First-principles data

r²SCAN+rVV10 predicts that the (10-10) surface of wurtzite LiBr (P63mc) (14.3 Å film) (remark: doubtful: it includes the strain energy of another functional's geometry) has a γ_surf of 0.3 J/m2.
r²SCAN predicts that the (0001) surface of indium(III) telluride (R-3c) (10.0 Å thick) has an IP of 5.7 eV.
HSE gives the (11-20) surface of Mn2AuC (R-3m) (4.3 Å thick) a calculated electronic band gap of 0.0 eV.
r²SCAN predicts that the (010) surface of Nb5Ni (Cmmm) (13.2 Å film) has an electronic DOS in a window of about ±0.2 eV centered on the Fermi energy of 1.162 states/eV per atom.
optB88-vdW predicts that S substituting for Cl (S_{Cl}) in PbN3Cl (P2_1/m) (substitution level 1/6) (remark: doubtful: the moment doesn't fit the electron count, so bands are partly filled on this k-mesh) has a M_tot per cell of 0.687 μB and a largest atomic spin magnetic moment of 0.151 μB.
r²SCAN predicts that a neutral Be vacancy defect (Vac_{Be}) in BeZn3S2Se2 (Cmm2) (calculated in a cell of 32 atoms) has a mean outward NN displacement Δr around the defect of 0.055 Å and a largest atomic shift in the host crystal of 0.141 Å.
MACE-MPA-0 (machine-learned potential) predicts that the (100) surface of V2Co2Zn (P4/mbm) (10.1 Å film) has a γ_surf of 2.1 J/m2.
vdW-DF predicts that a 2D form of In2Ga2Se3Te (Pm) (1-layer) has a ΔE_f of -0.5 eV atom⁻¹.